Calculated properties

## K2InCl5 (C2, no. 5), cell parameters taken from K2InBr5
PBEsol results
lowest Γ-point phonon frequency excluding acoustic modes (imaginary reported as negative): 36.09 cm-1

## In3BAs3Sb (Pmm2, no. 25)
PBEsol results
lowest Γ-point phonon frequency excluding acoustic modes (imaginary reported as negative): 30.37 cm-1

## Fe3PdN (Pm-3m, no. 221)
PBEsol results
lowest Γ-point phonon frequency excluding acoustic modes (imaginary reported as negative): 156.2 cm-1

## Ti4CoPd (P4/mmm, no. 123)
MACE-MPA-0 (machine-learned potential) results
lowest Γ-point phonon frequency excluding acoustic modes (imaginary reported as negative): 94.45 cm-1